Al(C2H5)3 on the Al-terminated (110) surface of Al3Ta precovered with 15.1 F/nm², cell cross-section 1.4 nm^2
functional: r2SCAN+rVV10//rev-vdW-DF2
remark: the same calculation in rev-vdW-DF2 missed its lab check on clean surfaces; the surface itself rearranges; an adsorbed state may be short-lived; it may split as it lands; the layer has a lower arrangement that the search missed; the search may have missed a lower arrangement of the layer; may include a further rebuilding of the surface; it binds differently on the clean surface
adsorption energy relative to that on the clean surface (positive = destabilized): 0.48 eV